First-principles data

compound; space group; case; method; remark; result
RhPdO2 delafossite; -; -1% [11-20] uniaxial strain; HSE; -; average volume per atom 12 Å^3/atom
Zr2N; Pnnm, orthorhombic; -; TM; -; density of states within about 0.4 eV of the Fermi energy 0.503 states/eV per atom
CsAcSSe; R3m, rhombohedral; -; GGA-PBEsol; -; "Hill-averaged shear modulus G_H 15.22 GPa; Hill-averaged Young's modulus 39.42 GPa; C11 60.07 GPa; C12 23.37 GPa; C13 17.16 GPa"
B2PAs; P-4m2; -; DFT-LDA; doubtful; static ε_r 10
MgCd2ZnSe4; Pmm2, orthorhombic; -; DFT-LDA; doubtful: it includes the strain energy of another functional's geometry; formation energy per atom -0.7 eV per atom
Fe3GaSi2; P6/mmm, hexagonal; -1.6% (0001) biaxial strain; DFT-LDA; -; "density of states within about 0.4 eV of the Fermi energy 0.552 states/eV per atom; max. atomic spin moment m_s 1.448 μB"
Ba2TeSe2S; P1; -; r²SCAN; doubtful: the k-mesh, or the interpolation on it, may be too coarse; "orientationally averaged effective hole mass (harmonic average) 0.063 m0; alloy formation enthalpy from the P1 parent compounds Ba2Se3S and Ba2Te3S 4.204 meV per atom"
TaCoIrAl; Pmmm, orthorhombic; lattice parameters set to TaRuIrAl values; WC; -; total magnetic moment per atom 0.2 μB per atom
KNa2TlBrCl3; Pm; -1.5% biaxial strain in the (001) plane; HSE; -; minimum optical phonon frequency ω_min at the Γ point (imaginary modes negative) 46.37 cm^-1
Li2Ba2ZrS5; C2/m, monoclinic; -0.5% (001) biaxial strain; HSE; -; computed E_g 1.9 eV
Al4GaN5; Immm, orthorhombic; -; r²SCAN; without LO-TO splitting; ω_max(Γ) 801 cm^-1
CdHgZnTe3; Pmm2, orthorhombic; -; r²SCAN; -; average volume per atom 33 Å^3/atom